Compound; Space group; Case; Functional; Remark; Result
amorphous In-Ga-Zn oxide (In:Ga:Zn = 5:1:6); -; "Zn atom (bonded to 4 O; 2.48 Å from the defect) at interstitial H (charge +1; as a hydroxyl; nearest metals Zn at 2.5 Å, In at 2.5 Å, Ga at 2.6 Å, Zn at 2.7 Å and Zn at 3.0 Å)"; LAK on r²SCAN geometries; "such values missed their lab check; a learned potential made the glass; includes a lasting rearrangement of the glass"; ⁶⁷Zn C_Q 24.7 MHz
amorphous Al2O3 bearing 7.2 fluorine atoms per square nanometer; -; "surface Al atom (bonded to F and 3 O, and to C of the adsorbate; 1.4 Å below the adsorbate-free surface's top heavy atom) beside intact adsorbed AlMe3, coverage = 0.90/nm2"; HSE06 ΔSCF on r²SCAN+rVV10 geometries; "its lab check passed, but had no case like this; one small patch, and a learned potential made the glass; the surface is metastable, as it has a lower form; partly dissociated, with a bond stretched by over 18%; at best metastable, as a reacted form is lower; a bond of the surface opens"; Al 2p3/2 chemical shift referenced to the substrate's own Al 2p3/2 line -0.09 eV
HfO2 (amorphous, bare surface); -; "surface Hf atom (bonded to 6 O; 1.3 Å below the surface's top heavy atom; one of 2 alike)"; HSE06 ΔSCF on r²SCAN+rVV10 geometries; "its lab check passed, but had no case like this; one small patch, and a learned potential made the glass; less sure for a transition metal in a compound"; Hf 4f7/2 chemical shift referenced to the substrate's own Hf 4f7/2 line -0.45 eV
tetragonal P42/nmc HfO2 with N occupying 6.25% of anion sites and compensating V_O on 3.12% of O sites; -; Hf32O58N4 periodic cell, no epitaxial constraint, relaxed lattice; r²SCAN+rVV10; the tetragonal cell is distorted, and is tetragonal only on average; V per cation 32.94 Å3
beta-carborundum; -; iodine incorporated on the carbon sublattice, 1E20 defects/cc, defect charge +3, free-carrier scattering off; PBEsol (partly with r²SCAN force constants) + T-matrix and Boltzmann transport; "the same calculation in r2SCAN missed its lab check on dopants that give free carriers; the defect's scattering is probably a little low; may not be converged in the phonon mesh; from a small supercell, whose images affect the defect strongly"; LTC at 300 K with the defect modelled solely by changes in interatomic force constants 269 W/(m K)
beta-gallia; C2/m, monoclinic; sulfur incorporated on the oxygen sublattice, 4i Wyckoff site, 3 Ga neighbours, mean distance 1.91 Å, chemical potentials set to the elemental phases; HSE06; not checked against measurements; "defect formation energy E^f for a mid-gap Fermi level 3.20 eV; ground-state defect charge for EF − EV = Eg/2 0.00 e; energy of formation for net charge +2 with the electron chemical potential at the VBM 0.08 eV; energy of formation for net charge 0 with the electron chemical potential at the VBM 3.20 eV"
the aqueous cleavage of the Si-C bond of Si(OSiH3)(OH)2-CH3 (a cluster model of a low-k organosilicate) by OH⁻; -; 3 further explicit waters, etchant at 1 mol/L, associative path; ωB97M-V/SMD//B3LYP-D4; "this method missed its lab check; B3LYP-D4 and ωB97M-V disagree, so the saddle may be misplaced"; "gas-phase electronic component of the free-energy barrier at 25 °C 115.2 kJ mol⁻¹; solvation part of ΔG_act (continuum model, T = 25 °C) 14.5 kJ mol⁻¹; ΔZPE term of the free-energy barrier ΔG‡ at 25 °C -4.4 kJ mol⁻¹; thermal enthalpy contribution to the Gibbs free energy of activation at 25 °C -0.1 kJ mol⁻¹; contribution of the entropy of activation to ΔG‡ at 25 °C (−TΔS‡) 0.3 kJ mol⁻¹"
an isolated pair of neutral Ar and Ti atoms; -; lowest electronic state found; scalar-relativistic r²SCAN; -; "ε_HOMO(R = 0.2 Å) -5.59 eV; ε_HOMO(R = 0.25 Å) -4.55 eV; ε_HOMO(R = 0.3 Å) -4.18 eV; ε_HOMO(R = 0.35 Å) -4.08 eV; ε_HOMO(R = 0.4 Å) -3.51 eV; ε_HOMO(R = 0.45 Å) -4.37 eV"
gas-phase reaction e + Se(SH) → Se⁺ + SH + 2e; -; -; PBE0-D3(BJ)//ωB97X-D3(BJ); not checked against measurements; reaction threshold energy from thermochemistry at 0 K 12.56 eV
monoclinic zirconium oxide; -; carbon in an interstitial position, charge +3, spin 1/2, about C1 symmetry, nucleus: Zr with 7 O at 2.03 to 2.25 Å and 1 C at 2.65 Å, 2.65 Å from the atom with the most spin; HSE06; "this charge is never the stable one; the sign means little, as η is near 1"; "⁹¹Zr quadrupole coupling constant CQ -35.9 MHz; quadrupolar asymmetry parameter ηQ 0.99"
gaseous BF(NH3); -; name: amminefluoroboron; ωB97X-D3(BJ); -; "zero-point vibrational energy 1.075 eV; lowest normal-mode frequency (harmonic) 84 cm^-1; max. harmonic vib. freq. 3634 cm^-1"
reaction SnH2Br(g) + e⁻ → SnH2⁺(g, loosely bound complex) + Br⁻(g) + e⁻; -; -; r²SCAN-D4//ωB97X-D3(BJ); not checked against measurements; reaction threshold energy from thermochemistry at 0 K 7.04 eV
CuAu-I ordered InGaAs2; P-4m2; Si on Ga's site next to a vacancy of Ga, an ordered alloy, in its lowest form at each charge; HSE06; not checked against measurements; "lowest principal value of the defect elastic dipole, q = -1, Fermi energy at the valence-band maximum (expansion positive) -9.1 eV; intermediate principal value of the force dipole tensor (elastic dipole, positive for dilation of the crystal) in the -1 charge state, EF at the valence band top -6.5 eV; maximum eigenvalue of the elastic dipole tensor Pij for q = -1 and EF = E_VBM (positive = expansive) -4.0 eV"
single Ag atom on unsupported single-vacancy (SV) graphene, one C removed and the 3 vacancy-edge atoms exchanged for N; -; adsorbed state, 71-atom supercell of the sheet; r²SCAN+rVV10; -; work function Φ from the vacuum level on the atom's side 3.85 eV
MoSe2 (bottom)/MoSSe (top) bilayer with stacking sequence AbA CbC and Se-Mo-S planes in ascending order; -; atomic planes listed from the bottom, A/B/C for anions, layers strained to share one in-plane unit cell; optB86b-vdW; "not checked against measurements; sensitive to the choice of valence shells"; "ΔE_tot w.r.t. AbA BaB stacking 25.16 meV per unit cell; interlayer spacing d (between the facing atomic planes) 3.309 Å"
MgCl2(10-14); -; top Mg atom (originally bonded to 5 Cl) carrying 1 CH3CN, 1.56 nm² cell; r²SCAN+rVV10; -; "QTAIM charge of the Mg atom 1.75 e; total Bader charge of the ligands 0.01 e; displacement of the Mg atom away from the surface 0.38 Å; smallest bond length linking the magnesium atom to the surface 2.41 Å; remaining back-bond count of the Mg atom to the surface 5"